r²SCAN gives interstitial hydrogen in amorphous InGaZnO4 quenched at 3 K/ps (q = -1, H–Zn = 1.58 and 1.81 Å, nearest O at 2.35 Å from H) (remark: a learned potential made the glass; this method's wavenumbers just missed their lab check) a highest hydrogen mode frequency, harmonic of 1711 cm⁻¹ and a q_Bader(H) of -0.41 e.